DFT-PBEsol predicts that Ta2VPt (space group Ama2) has an enthalpy of formation of -0.41 eV per atom.
r2SCAN+D3 gives YSI (space group Pmmn, #59) an enthalpy of formation of -2.09 eV per atom.
DFT-r2SCAN predicts that Sr₂RuVO₆ (space group Fm3̄m, #225) has an enthalpy of formation of -2.57 eV per atom.
Experimentally, MnF3 (C2/c) has a formation enthalpy of -1071 kJ/mol (298.15 K). r2SCAN+rVV10 predicts that MnF3 (space group C2/c) has an enthalpy of formation of -2.87 eV per atom.
DFT-r2SCAN predicts that BaThO₃ (space group Imma, #74) has an enthalpy of formation of -3.63 eV per atom.
In the lab, CuO (tenorite, C2/c) shows a formation enthalpy of -157.3 kJ/mol (298 K). DFT-PBE predicts that CuO (space group I4/mmm) has an enthalpy of formation of -0.41 eV per atom.
DFT-r2SCAN gives Ta₄CoP (space group P4/mcc, #124) an enthalpy of formation of -0.48 eV per atom.
DFT-r2SCAN predicts that CsSnO₂F (space group P4/mmm, #123) has an enthalpy of formation of -1.96 eV per atom.
DFT-r2SCAN predicts that Be₂NH (space group Pna2₁, #33) has an enthalpy of formation of -0.63 eV per atom.
DFT-r2SCAN predicts that K₂Sr₃Si₈ (space group R3̄m, #166) has an enthalpy of formation of -0.25 eV per atom.
HSE06+D3 predicts that CdInGaTe₄ (space group I4̄, #82) has an enthalpy of formation of -0.43 eV per atom.
DFT-r2SCAN predicts that TiNbSi (space group P6̄2m, #189) has an enthalpy of formation of -0.72 eV per atom.